Crystal & Symmetry & Case & Functional & Remark & Result \\
\hline
monoclinic ZrO2 & P21/c & Si on Zr's site next to Si on Zr's site, charge -1, spin 1/2, about C1 symmetry, nucleus: Zr with 7 O at 2.02 to 2.29 Å, 3.26 Å from the atom with the most spin & hybrid DFT (HSE06) & not checked against measurements; this charge is never the stable one & quadrupole coupling eQVzz/h of ⁹¹Zr 23.5 MHz; field-gradient asymmetry η 0.81 \\
HfZrO$_4$ (hafnium zirconate) & Pc & defect pair of aluminum incorporated on the zirconium sublattice and tantalum incorporated on the hafnium sublattice (Al$_{Zr}$–Ta$_{Hf}$), polar orthorhombic phase, Hf and Zr in alternate (001) planes, charge +1, spin 1/2, about C1 symmetry, nucleus: Zr with 7 O at 2.04 to 2.48 Å, 2.48 Å from the atom with the most spin & r²SCAN on HSE06 geometries & not checked against measurements; a lower, rearranged state exists & quadrupole coupling eQVzz/h of ⁹¹Zr -36.9 MHz \\
wurtzite aluminium nitride & - & defect pair of sulfur incorporated on the nitrogen sublattice and zirconium incorporated on the aluminum sublattice (S$_{N}$–Zr$_{Al}$), charge +1, spin 1/2, about Cs symmetry, nucleus: Zr with 4 N at 2.04 to 2.42 Å and 1 S at 2.44 Å, part of the defect and with the most spin & PBEsol on HSE06 geometries & not checked against measurements & quadrupole coupling eQVzz/h of ⁹¹Zr -25.2 MHz \\